At the r2SCAN level, polar orthorhombic (Pca21) ZrO2 with In on 6.25% of the cation sites and Ta on 6.25% of the cation sites (stress-free, one quasi-random Zr28In2Ta2O64 cell, single domain, axis 1 the long one and 3 along the polarization as counted from fluorite) (remark: not checked against measurements) shows a stiffness coefficient C44 of 84 GPa, a stiffness coefficient C55 of 79 GPa and a stiffness coefficient C66 of 116 GPa.

At the rev-vdW-DF2 level, *Ru(C₂H₅)F₄ → *Ru(C₂H₄)F₄ + *H on RuAl(100) (Al-terminated) shows a stretched C-H bond length in the TS geometry (bond breaking) of 1.55 angstrom, a rigid-slab imaginary frequency at the first-order saddle point, given as a positive number of 1367 cm-1, a net Bader charge of the adsorbate at the transition state of -3.48 e and an E_ZPE(TS) − E_ZPE(IS) of -0.19 eV.

According to r2SCAN-D4//ωB97X-D3(BJ), the gas-phase dissociative electron attachment e⁻ + Ni(OH)(acac) → Ni(acac) + OH⁻ (acac: acetylacetonato) (remark: not checked against measurements) has a thermochemical reaction threshold ΔE(0 K) of 2.08 eV.

At the RPBE + harmonic transition-state theory on rescaled r2SCAN geometries and vibrations level, Clᵢ migration in scandium trialuminide (Al₃Sc) in #221 (under 1 bar of Cl2, as if the solution stayed dilute and no compound formed) (remark: not checked against measurements) shows a log₁₀ of the permeability Φ (atoms m⁻¹ s⁻¹) at 100 °C of -34.8, a log₁₀ of the permeability Φ (atoms m⁻¹ s⁻¹) at 400 °C of -11.3 and a log₁₀ of the permeability Φ (atoms m⁻¹ s⁻¹) at 800 °C of -0.3.